DFT results

Crystal, Space group, System, Functional, Remark, γ_surf [J m-2]
Ca₅MnP₄(0 1 0) slab, No. 8, 8.1 Å thick, DFT-PBEsol, not the ground state, 1.07